First-principles data

Within DFT-r2SCAN, Tc2CdBa3O9 in P-3m1, no. 164 is found to have an EFG Vzz (Cd) of -1.96 ×10²¹ V/m², a Cd-site field-gradient asymmetry parameter of 0.72, an EFG Vzz (Tc) of 4.29 ×10²¹ V/m², a Tc-site field-gradient asymmetry parameter of 0.11, an unsigned quadrupole coupling constant (QCC) of Tc of 13.4 MHz and a maximum technetium nuclear quadrupole resonance (NQR) frequency of 2.23 MHz. TiHfSb in Pnma, no. 62 was studied in DFT-r2SCAN, where its EFG Vzz (Hf) equals 4.96 ×10²¹ V/m², its Hf-site field-gradient asymmetry parameter equals 0.72, its unsigned quadrupole coupling constant (QCC) of Hf equals 404 MHz, its maximum hafnium nuclear quadrupole resonance (NQR) frequency equals 81.9 MHz, its EFG Vzz (Ti) equals -2.28 ×10²¹ V/m² and its Ti-site field-gradient asymmetry parameter equals 0.50. Within r2SCAN+rVV10, Sr5Si2As6 in Pbam, no. 55 is found to have an EFG Vzz (Si) of -1.72 ×10²¹ V/m² and a Si-site field-gradient asymmetry parameter of 0.76. Within DFT-r2SCAN, NpPaCa2O8 in P2/m, no. 10 is found to have an EFG Vzz (Ca) of 1.71 ×10²¹ V/m², a Ca-site field-gradient asymmetry parameter of 0.71, an unsigned quadrupole coupling constant (QCC) of Ca of 1.69 MHz, a maximum calcium nuclear quadrupole resonance (NQR) frequency of 0.343 MHz, an EFG Vzz (Pa) of 38.9 ×10²¹ V/m² and a Pa-site field-gradient asymmetry parameter of 0.57.